Simulation summary

With r²SCAN, we obtain for Nb3Ag (space group C2/m) a formation energy per atom of 0.03 eV/atom.
With r²SCAN, we obtain for Bi₂TiO₅ (space group Cm, No. 8) a calculated bandgap energy of 3.14 eV.
With r²SCAN, we obtain for Ta₄NiSi (space group P4/mcc, No. 124) a magnetic moment per atom of 0.00 μ_B/atom.
With r²SCAN, we obtain for Mn5Pt5Sb4 (space group I-4) a volumetric mass density of 9.69 g/cc, a formation energy ΔEcp relative to the most competing phases of 208 meV per atom, a cohesive energy per atom of 4.33 eV/atom and a density of states at the Fermi energy of 0.41 per eV per atom.
Calculations on K₇LaIrTa₇O₂₄ (space group R3m, No. 160) with r2SCANh yield a magnetic moment per atom of 0.00 μ_B/atom.
With r²SCAN, we obtain for Na5TlO4 (space group Pbca) an ε∞ (r2SCAN) of 3.34.
With r2SCAN+rVV10, we obtain for the BaY₄Sn₄Se(001) surface (space group Pmmn, No. 59) an E_surf of 0.43 J/m2.
Calculations on the Cu₁₅TaNb₄S₂₀(130) surface (space group P4̄, No. 81) with r²SCAN (remark: may be polar) yield an E_surf of 0.64 J/m2.